{"formula": "tetragonal LaY3Ga4", "sg": "P4/mmm, no. 123", "xc": "r2SCAN", "4s-projected electron count per Ga site in the occupied bands": 1.2, "band center ε_4s − EF of occupied Ga states [eV]": -6.30, "4p-projected electron count per Ga site in the occupied bands": 2.1, "band center ε_4p − EF of occupied Ga states [eV]": -1.94}
{"formula": "tetragonal LiClO2", "sg": "P4_2/ncm, no. 138", "xc": "HSE06", "theoretical minimum vertical gap between the valence and conduction bands [eV]": 4.39, "theoretical band gap with SOC [eV]": 4.38}
{"formula": "monoclinic BaGeSe3", "sg": "C2/m, no. 12", "xc": "r2SCAN+rVV10 shifted to the HSE06 gap", "theoretical offset of the absorption onset above the band gap [eV]": 0.32, "direct-transition absorption onset at α = 10 × 10⁴ cm⁻¹ [eV]": 2.82, "α at 589 nm (direct transitions only) [per μm]": 0.00, "limiting efficiency of a 0.5-micrometre-thick solar cell based on the direct absorption spectrum [%]": 11.9}
{"formula": "Tl3Sc3HfTe8", "sg": "R-3m", "xc": "r2SCAN+rVV10", "closest Hf–Te contact distance [Å]": 2.92, "closest Sc–Te contact distance [Å]": 2.92, "closest Tl–Te contact distance [Å]": 3.39}
{"formula": "Zr3NiRhIrAl3", "sg": "P-6", "xc": "r2SCAN", "closest Ni–Al contact distance [Å]": 2.46, "closest Ir–Al contact distance [Å]": 2.73, "closest Rh–Al contact distance [Å]": 2.73, "closest Zr–Ir contact distance [Å]": 2.76}
{"formula": "orthorhombic C2H12N6O6S2Zn", "sg": "Fdd2, no. 43", "xc": "r2SCAN+rVV10", "3d-projected electron count per Zn site in the occupied bands": 9.9, "centroid of the occupied Zn 3d PDOS (E_VBM = 0) [eV]": -4.73, "2p-projected electron count per C site in the occupied bands": 1.8, "centroid of the occupied C 2p PDOS (E_VBM = 0) [eV]": -6.39, "2p-projected electron count per O site in the occupied bands": 5.0, "centroid of the occupied O 2p PDOS (E_VBM = 0) [eV]": -3.32}
{"formula": "Cu10Ge3", "sg": "P63", "xc": "r2SCAN", "mean Cu Bader volume [Å3]": 11.8, "mean Ge Bader volume [Å3]": 15.0}
{"formula": "monoclinic Ba2Ga2Ge", "sg": "C2/m, no. 12", "xc": "r2SCAN", "stiffness coefficient c11 [GPa]": 63.0, "stiffness coefficient c12 [GPa]": 20.8, "stiffness coefficient c13 [GPa]": 21.1, "stiffness coefficient c22 [GPa]": 68.2, "stiffness coefficient c23 [GPa]": 22.5, "stiffness coefficient c33 [GPa]": 55.7}
{"formula": "Zr5Zn3", "sg": "P4/mmm", "xc": "r2SCAN", "Fermi-level DOS projected onto Zr 4d orbitals (per eV per Zr atom)": 0.89, "Fermi-level DOS projected onto Zn 3d orbitals (per eV per Zn atom)": 0.013}
{"formula": "hexagonal Ni6ZnGe", "sg": "P-6m2, no. 187", "xc": "r2SCAN", "bulk elastic modulus [GPa]": 201}
{"formula": "tetragonal Ba2AuZn4Ge3", "sg": "P-4m2, no. 115", "xc": "r2SCAN", "5p-projected electron count per Ba site in the occupied bands": 6.0, "band center ε_5p − EF of occupied Ba states [eV]": -13.68, "5d-projected electron count per Au site in the occupied bands": 9.8, "band center ε_5d − EF of occupied Au states [eV]": -4.92, "3d-projected electron count per Zn site in the occupied bands": 10, "band center ε_3d − EF of occupied Zn states [eV]": -7.59}
{"formula": "rhombohedral Ba2AuAs", "sg": "R3m, no. 160", "xc": "r2SCAN+rVV10", "stiffness coefficient c11 [GPa]": 45.5, "stiffness coefficient c12 [GPa]": 21.3, "stiffness coefficient c13 [GPa]": 17.9, "stiffness coefficient c33 [GPa]": 45.1, "stiffness coefficient c44 [GPa]": 15.6, "stiffness coefficient c14 [GPa]": -3.3}